Simulation summary

Compound & Symmetry & Case & Method & V/N [Å³/atom] \\
\hline
HfTi2Al4 & I4/mmm, no. 139 & - & r2SCAN & 17 \\
SbSO & I4/mmm & - & PBEsol & 17 \\
ordered Cu2Sn0.5Si0.5S3 & Cm, no. 8 & under biaxial strain of -3.6% in the (001) plane & HSE06 & 18 \\
Al2GaB2P5 & Cm, no. 8 & +1.5% axial strain in the [010] direction & HSE06 & 17 \\
TiAsPS6 & R3, no. 146 & - & r²SCAN+D3(BJ)-ATM & 23 \\
SrZnOTe & P6_3mc, no. 186 & under biaxial strain of -1.5% in the (10-10) plane & MACE-MPA-0 (machine-learned potential) & 24 \\
CdHgZn2Te4 & P-42m & - & MACE-MPA-0+D3(BJ) (machine-learned potential) & 32 \\
ordered TiSe1.75S0.25 & Cm, no. 8 & - & r²SCAN+rVV10 & 22 \\
Na3H2At & I4/mmm, no. 139 & - & PBEsol & 21 \\
BaZnAsH & P4/nmm & - & r2SCAN & 21 \\
Ba2SiTe4 & P2_1/m, no. 11 & - & r2SCAN & 38 \\
Ba5In & P4/mmm, no. 123 & under biaxial strain of -2.4% in the (100) plane & r2SCAN & 55 \\
CsInBiH & P3m1, no. 156 & - & PET-MAD-S 1.6 (machine-learned potential) & 33 \\
Li2CdSiSe4 & I-4, no. 82 & - & r2SCAN & 24 \\
TaAlSi & P3_212, no. 153 & - & N12 & 15 \\
ZnCo2Ga & Fm-3m & - & HSE06 & 11 \\